First-principles data

Crystal; Case; Method; Remark; Energy relative to the polar orthorhombic Pca2_1 phase [meV per formula unit]
tetragonal (P42/nmc) HfO2 with Gd on 12.5% of the cation sites and Ta on 12.5% of the cation sites; stress-free, one quasi-random Hf24Gd4Ta4O64 cell; HSE06 on r2SCAN+rVV10 geometries; the same calculation in r2SCAN+rVV10 missed its lab check; 5.6